Within MACE-MPA-0 (machine-learned potential), the Al-Co compound Al2Co in I4_1/amd is found to have a formation enthalpy of -0.36 eV per atom.
Within PET-OMat-S (machine-learned potential), Au2HgSiS3Se in Cm (remark: doubtful: it relaxed to a cell whose proportions differ from the given one's by over 8%) is found to have a formation enthalpy of -0.21 eV per atom.
SrGeCl6 in Fm-3m was studied in HSE06, where its formation enthalpy equals -1.37 eV per atom.
TiCr2Pt9 in P4/mmm was studied in PBEsol, where its formation enthalpy equals -0.46 eV per atom.
Within PBEsol+D3(BJ), SnSi3Se8 in C2 (remark: doubtful: it includes the strain energy of another functional's geometry) is found to have a formation enthalpy of -0.31 eV per atom.
Within vdW-DF2, CdGaAsSe in R3m is found to have a formation enthalpy of -0.44 eV per atom.
Within r2SCAN, HfMo3N2 (hafnium molybdenum nitride) in P4mm is found to have a formation enthalpy of -0.76 eV per atom.
Within r2SCAN, MoCo2Ni in P4/mmm is found to have a formation enthalpy of 0.15 eV per atom.
Within r²SCAN+D3(BJ), C20H13Br2P in P-1 (remark: doubtful: the cell isn't fully relaxed) is found to have a formation enthalpy of -0.01 eV per atom.
Within r2SCAN, Co7PtNi2 in P3m1 is found to have a formation enthalpy of 0.01 eV per atom.
In the lab, Au2Al (phase not stated) shows a formation enthalpy of -25 kcal/mol, or -0.361 eV/atom (298 K). the Au-Al compound Au2Al in P6_3/mmc was studied in LDA (remark: doubtful: it includes the strain energy of another functional's geometry), where its formation enthalpy equals -0.32 eV per atom.
Within r2SCAN, Ta5Ru in C2/m is found to have a formation enthalpy of -0.22 eV per atom.